Simulation summary

With HSE, we obtain for trigonal BiCo$_2$KSb$_2$Ta$_2$ in P3m1 a calculated energy band gap of 0.50 eV.

With DD-r2SCANH with spin-orbit coupling, we obtain for delafossite CuO$_2$Y in R$\bar{3}$m a calculated energy band gap of 4.54 eV. As measured, CuO2Y (phase not stated) has an optical gap of 3.5 eV.

With GW (G₀W₀@r2SCAN), we obtain for tetragonal Cu$_2$LiSe$_4$V in P$\bar{4}$2m (start: r²SCAN) a calculated energy band gap of 1.52 eV.

With r²SCAN, we obtain for IrBe5 in F-43m a calculated energy band gap of 0.00 eV. As measured, IrBe5 (phase not stated) has a band gap of 0 eV (a metal, no gap).

With HSE, we obtain for Zn2GeSiN4 in I-4 a calculated energy band gap of 4.00 eV.

With HSE, we obtain for KAsP2O7 in P21/c a calculated energy band gap of 6.21 eV.

With r²SCAN, we obtain for orthorhombic OsTm$_3$ in Pnma (remark: 4f levels left out) a calculated energy band gap of 0.00 eV.

With HSE, we obtain for orthorhombic LaO$_4$RbSi in P2$_1$2$_1$2$_1$ a calculated energy band gap of 6.48 eV.

Calculations on trigonal tellurium dioxide (TeO$_2$) in P3$_2$21 with HSE yield a calculated energy band gap of 2.39 eV. Experiment gives TeO2 (amorphous) an optical gap of 3.44 eV.

Calculations on orthorhombic scandium arsenate (ScAsO$_4$) in Cmmm with DD-r2SCANH with spin-orbit coupling yield a calculated energy band gap of 3.63 eV.

With DD-RSH-CAM with spin-orbit coupling, we obtain for tetragonal BeCu$_2$Se$_4$Si in I$\bar{4}$ a calculated energy band gap of 2.80 eV.

Calculations on H-lanthanum borate with HSE yield a calculated energy band gap of 6.24 eV.

Calculations on monoclinic NbS$_3$Tl in P2$_1$/c with HSE yield a calculated energy band gap of 0.96 eV.

With DD-RSH-CAM with spin-orbit coupling, we obtain for tetragonal MgP$_2$Sn in P$\bar{4}$m2 a calculated energy band gap of 1.49 eV.

With HSE, we obtain for CaGe2O5 in Pbam a calculated energy band gap of 4.89 eV.

Calculations on monoclinic Be$_5$HO$_5$ in Cm with DD-r2SCANH yield a calculated energy band gap of 10.05 eV.